First-principles data

When the gas-phase formation of W(CH$_3$)$_4$Cl$_2$ and CH$_4$ from W(CH$_3$)$_5$Cl and HCl by protonolysis is calculated with ωB97X-D3(BJ), the W-C distance (reacting bond in the first reactant) is 2.12 Å, the W-C Mayer bond order (reacting bond in the first reactant) is 1.10, the Hirshfeld charge on the W in the first reactant is 0.63 e, the H-Cl distance (reacting bond in the second reactant) is 1.28 Å and the H-Cl Mayer bond order (reacting bond in the second reactant) is 0.99.